Calculated properties

According to r2SCAN, Co₃Ni(202̄1) [P6₃/mmc, #194] has a WF of 4.77 eV.
According to r2SCAN+rVV10, the (10-1) surface of Ni2MnTe3 [P21/m] has a WF of 4.79 eV.
At the r2SCAN level, the (311) surface of Pd5Te2 [C2/c] shows a WF of 4.74 eV.
According to r2SCAN, Hf₂TiCo₂Si₃(010) [Cmcm, #63] has a WF of 3.84 eV.
At the r2SCAN level, perovskite CaRhO₃(100) shows a WF of 5.29 eV.
At the r2SCAN level, Y₄Ni₂GaGe₄(100) [C2/m, #12] (spin polarization neglected) shows a WF of 4.18 eV.
According to r2SCAN, YGa₂(112̄0) [P6/mmm, #191] has a WF of 4.28 eV.
At the r2SCAN level, the (113) surface of Sc3Ni3Zn [Cmcm] (no spin) shows a WF of 3.96 eV.